Computed values

Task: estimate the r2SCAN+rVV10 result for C15H12N2OS [#2].
Answer: electron effective mass m* 10.00 mₑ

Q: What does r2SCAN give for Ir2Ru2Ni [#15]?
A: The V/N is 13 Å³/atom.

Task: estimate the r2SCAN result for InRh3Y2 [#164].
Answer: Bader volume averaged over Y sites 13.8 Å^3, Bader volume averaged over Rh sites 22.1 Å^3 and Bader volume averaged over In sites 17.8 Å^3

Task: estimate the r2SCAN result for BiIn7Mg4 [#12].
Answer: second-order elastic constant C11 55.9 GPa, second-order elastic constant C12 33.3 GPa, second-order elastic constant C13 38.9 GPa, second-order elastic constant C22 63.1 GPa, second-order elastic constant C23 34.1 GPa and second-order elastic constant C33 56.6 GPa

Task: estimate the r2SCAN result for Ca8N5 [#216].
Answer: shear modulus of elasticity 25.7 GPa, Young modulus 67.0 GPa, Poisson's ratio 0.31, D_calc 2.45 g cm⁻³, bulk modulus 57.5 GPa and universal anisotropic index 1.1

Task: estimate the r2SCAN+U result for MnCu2SbO4 [#164].
Answer: CIE L* 54, a* (CIELAB colour) -2, b* 0.00 and C* value in CIELAB color space 2

Task: estimate the r2SCAN result for Ga3CuNd [#107].
Answer: wavelength of the dip in R(λ) 700 nm and reflectance R(λ_dip) 55 %

Task: estimate the r2SCAN+U result for W2Ni2CaSr3O12 [#1].
Answer: DOS effective mass m_d* of the conduction band 4.7 mₑ, effective DOS N_c (T = 300 K) 2.5e+20 cm^-3, energy separation to the next conduction band of the same spin 0.01 eV, hole eff. mass 4.7 mₑ, hole density-of-states effective mass 5.1 mₑ and effective density of states for holes at T = 300 K 2.9e+20 cm^-3

Task: estimate the r2SCAN result for Rb2H2Cl3F [#42].
Answer: E(VB) − E(VB−1) 0.31 eV

Q: What does r2SCAN+rVV10 give for ScAgRbCl6 [#5]?
A: The DOS effective mass m_d* of the conduction band is 3.9 mₑ, the effective DOS N_c (T = 300 K) is 1.9e+20 cm^-3, the energy separation to the next conduction band of the same spin is 3.07 eV, the separation between the spin-up and spin-down conduction band minima is 3.16 eV, the hole eff. mass is 6.1 mₑ and the hole density-of-states effective mass is 5.1 mₑ.

Q: What does r2SCAN give for RhMgGe [#139]?
A: The mean interband ε″ (800–2500 nm) is 17.

Task: estimate the r2SCAN result for RhRb4O4 [#87].
Answer: mean-field ordering temperature 35 K and T_CW -31 K

Q: What does r2SCAN give for Sn3CuCa2 [#25]?
A: The CIE L* is 76, the a* (CIELAB colour) is -5, the b* is 2 and the C* value in CIELAB color space is 6.

Q: What does r2SCAN+U give for CrGaCu2O4 [#164]?
A: The B/G is 2.74, the longitudinal sound velocity is 6.59 km/s, the shear-wave speed c_s is 3.27 km/s, the average acoustic velocity is 3.67 km/s, the Debye temperature (Θ_D) is 492 K and the glass limit of κ_lat is 1.5 W m-1 K-1.

Task: estimate the r2SCAN result for Sr2RhN2 [I4/mmm].
Answer: number of 4d electrons per rhodium atom in filled states 7.7, rhodium 4d band centre (filled states only, Fermi level at zero) -3.00 eV, number of 2p electrons per nitrogen atom in filled states 4.4 and nitrogen 2p band centre (filled states only, Fermi level at zero) -3.00 eV

Q: What does r2SCAN+U give for FeGa2P3O12 [#5]?
A: The second-order elastic constant C11 is 56.0 GPa, the second-order elastic constant C12 is 18.3 GPa, the second-order elastic constant C13 is 23.3 GPa, the second-order elastic constant C22 is 60.9 GPa, the second-order elastic constant C23 is 18.7 GPa and the second-order elastic constant C33 is 91.8 GPa.

Task: estimate the r2SCAN+rVV10 result for PaGa2TlCl8 [#10].
Answer: hole effective mass m_h* at 6° from the (100) normal 3.9 mₑ, b-axis hole mass m_h,b 5.5 mₑ and m_h* (6° from c) 16 mₑ

Task: estimate the r2SCAN result for Ga4BaO7 [#31].
Answer: E(VB) − E(VB−1) 0.00 eV

Q: What does r2SCAN+U give for MoGa2MnO8 [#65]?
A: The electron effective mass m* is 0.81 mₑ.

Q: What does HSE06 give for Cu3MnSe4O12 [#2]?
A: The maximum absolute site-projected moment within Mn spheres is 4.12 Bohr magnetons and the maximum absolute site-projected moment within Cu spheres is 0.76 Bohr magnetons.

Task: estimate the r2SCAN result for Sn2NbTi3N2 [#156].
Answer: Ti 3d PDOS at E_F (states/eV/Ti atom) 1.04, Nb 4d PDOS at E_F (states/eV/Nb atom) 0.68, Sn 5s PDOS at E_F (states/eV/Sn atom) 0.032, Sn 5p PDOS at E_F (states/eV/Sn atom) 0.22 and N 2p PDOS at E_F (states/eV/N atom) 0.074

Task: estimate the r2SCAN+U result for RaPuP2O8 [#15].
Answer: magnetic moment 0.3 μ_B/atom

Q: What does r2SCAN give for In4IrRhLa2 [#38]?
A: The E_f is -0.7 eV per atom.

Task: estimate the r2SCAN result for NpBa4N5 [#79].
Answer: V/N 20 Å³/atom